First-principles data

| formula | space group | system | method | result |
|---|---|---|---|---|
| GeBiSbTe4 | P21/m | - | r²SCAN+rVV10 | mean separation ⟨d⟩ between bismuth and its 6 closest neighbors 3.144 Å; mean separation ⟨d⟩ between antimony and its 6 closest neighbors 3.106 Å |
| LaZr7Si4 | Imma | far pair | r²SCAN+SOC | mean density of states in a window of roughly ±0.4 eV centred on E<sub>F</sub> 0.691 states/eV per atom; E<sub>int</sub> of the pair (< 0 for attraction) -0.147 eV |